| Compound | Symmetry | expt. | Functional | Result |
|---|---|---|---|---|
| Gd6RuBi2 | P-62m | - | r²SCAN | density 9.42 g/cm³; energy above competing phases -24 meV/atom; cohesive energy 4.54 eV/atom |
| Sc4SbS2 | C2/m | - | r²SCAN | density 3.95 g/cm³; energy above competing phases 173 meV/atom; cohesive energy 4.93 eV/atom; states at Fermi level 0.54 per eV per atom |
| NaLiZnS2 | #156 | NaLiZnS2 (P-3m1): density = 2.885 g/cm³ (calculated from X-ray cell) | r2SCAN+rVV10 | density 2.96 g/cm³; energy above competing phases -12 meV/atom; cohesive energy 3.37 eV/atom |
| inverse perovskite Ba3PbO | - | - | r2SCAN+rVV10 | density 6.50 g/cm³; energy above competing phases -67 meV/atom; cohesive energy 4.17 eV/atom; states at Fermi level 0.02 per eV per atom |
| La2N | #166 | - | optB86b-vdW | density 6.31 g/cm³; energy above competing phases 45 meV/atom; states at Fermi level 1.14 per eV per atom |
| Ba3NiO4 | #161 | - | r²SCAN | density 6.01 g/cm³; energy above competing phases 38 meV/atom; cohesive energy 5.14 eV/atom |
| BaW2O6 | Cmcm | - | r2SCANh | density 7.94 g/cm³; energy above competing phases 56 meV/atom |
| Hf3TiO8 | I-42m | - | r²SCAN | density 9.04 g/cm³; energy above competing phases 35 meV/atom; cohesive energy 7.52 eV/atom |